DFT results

* monoclinic BaBiO3 (C2/m): r²SCAN+SOC (remark: The undoped crystal's own electrons and holes change the coefficient by 10 μV/K or more up to 10¹⁸ per cm³ at 300 K, up to 10²⁰ at 600 K and up to 10²⁰ at 900 K, and the second set's often at heavier doping and lower temperature too. Those values, of which some even have their sign reversed, hang on the gap, and on giving electrons and holes the same relaxation time. r2SCAN usually makes a gap too narrow. HSE06 gives these bands a gap of 0.59 eV) intrinsic electrical conductivity in the most conductive direction divided by the relaxation time at 300 K 0.076 ×10¹⁸ per Ω m s, intrinsic electrical conductivity in the most conductive direction divided by the relaxation time at 600 K 1.6 ×10¹⁸ per Ω m s, intrinsic electrical conductivity in the most conductive direction divided by the relaxation time at 900 K 5.4 ×10¹⁸ per Ω m s, undoped electrical conductivity normalised by relaxation time τ (second principal axis, 300 K) 0.048 ×10¹⁸ per Ω m s, undoped electrical conductivity normalised by relaxation time τ (second principal axis, 600 K) 1.1 ×10¹⁸ per Ω m s, undoped electrical conductivity normalised by relaxation time τ (second principal axis, 900 K) 4.0 ×10¹⁸ per Ω m s
* orthorhombic silicon diarsenide: HSE06+SOC relaxation-time-normalized electrical conductivity of the undoped crystal parallel to the a axis at 900 K 0.00063 ×10¹⁸ per Ω m s, intrinsic electrical conductivity in the b direction divided by the relaxation time at 900 K 0.00039 ×10¹⁸ per Ω m s, undoped electrical conductivity over relaxation time along the c axis at 900 K 0.0013 ×10¹⁸ per Ω m s
* PbFCl-type FNdSe: HSE relaxation-time-normalized electrical conductivity of the undoped crystal parallel to the a axis at 900 K 0.00021 ×10¹⁸ per Ω m s, undoped electrical conductivity over relaxation time along the c axis at 900 K 4.1e-05 ×10¹⁸ per Ω m s
* ordered Mg0.25Cd0.75O (Cmmm, No. 65): r²SCAN+SOC (remark: The undoped crystal's own electrons and holes change the coefficient by 10 μV/K or more up to 10¹⁸ per cm³ at 600 K and up to 10¹⁹ at 900 K, and the second set's often at heavier doping and lower temperature too. Those values, of which some even have their sign reversed, hang on the gap, and on giving electrons and holes the same relaxation time. r2SCAN usually makes a gap too narrow. HSE06 gives these bands a gap of 1.33 eV) σ/τ (undoped, 300 K) 0.00014 ×10¹⁸ per Ω m s, σ/τ (undoped, 600 K) 0.065 ×10¹⁸ per Ω m s, σ/τ (undoped, 900 K) 0.61 ×10¹⁸ per Ω m s
* AsSb3Te6 (P2_1/m, No. 11): HSE06+SOC undoped electrical conductivity over relaxation time along the third principal axis at 300 K 0.0067 ×10¹⁸ per Ω m s, undoped electrical conductivity over relaxation time along the third principal axis at 600 K 0.16 ×10¹⁸ per Ω m s, undoped electrical conductivity over relaxation time along the third principal axis at 900 K 0.56 ×10¹⁸ per Ω m s
* platinum tin selenide PtSnSe (Pca2_1, No. 29): r²SCAN+SOC (remark: The undoped crystal's own electrons and holes change the coefficient by 10 μV/K or more up to 10¹⁹ per cm³ at 600 K and up to 10²⁰ at 900 K, and the second set's often at heavier doping and lower temperature too. Those values, of which some even have their sign reversed, hang on the gap, and on giving electrons and holes the same relaxation time. r2SCAN usually makes a gap too narrow. HSE06 gives these bands a gap of 0.67 eV) σ/τ (undoped, 300 K) 0.00044 ×10¹⁸ per Ω m s, σ/τ (undoped, 600 K) 0.12 ×10¹⁸ per Ω m s, σ/τ (undoped, 900 K) 1.0 ×10¹⁸ per Ω m s
* Ga4GeSb2Te (I-42m): r²SCAN+SOC (remark: The undoped crystal's own electrons and holes change the coefficient by 10 μV/K or more up to 10¹⁸ per cm³ at 600 K and up to 10¹⁹ at 900 K, and the second set's often at heavier doping and lower temperature too. Those values, of which some even have their sign reversed, hang on the gap, and on giving electrons and holes the same relaxation time. r2SCAN usually makes a gap too narrow. HSE06 gives these bands a gap of 0.74 eV) σ/τ (undoped, 300 K) 0.00056 ×10¹⁸ per Ω m s, σ/τ (undoped, 600 K) 0.080 ×10¹⁸ per Ω m s, σ/τ (undoped, 900 K) 0.57 ×10¹⁸ per Ω m s
* GeN5NbY2 (Cmc2_1, No. 36): r²SCAN+SOC (remark: The undoped crystal's own electrons and holes change the coefficient by 10 μV/K or more up to 10¹⁸ per cm³ at 600 K and up to 10¹⁹ at 900 K, and the second set's often at heavier doping and lower temperature too. Those values, of which some even have their sign reversed, hang on the gap, and on giving electrons and holes the same relaxation time. r2SCAN usually makes a gap too narrow. HSE06 gives these bands a gap of 1.09 eV) relaxation-time-normalized electrical conductivity of the undoped crystal parallel to the a axis at 300 K 2.7e-05 ×10¹⁸ per Ω m s, relaxation-time-normalized electrical conductivity of the undoped crystal parallel to the a axis at 600 K 0.024 ×10¹⁸ per Ω m s, relaxation-time-normalized electrical conductivity of the undoped crystal parallel to the a axis at 900 K 0.32 ×10¹⁸ per Ω m s, intrinsic electrical conductivity in the b direction divided by the relaxation time at 300 K 5.9e-06 ×10¹⁸ per Ω m s, intrinsic electrical conductivity in the b direction divided by the relaxation time at 600 K 0.0057 ×10¹⁸ per Ω m s, intrinsic electrical conductivity in the b direction divided by the relaxation time at 900 K 0.073 ×10¹⁸ per Ω m s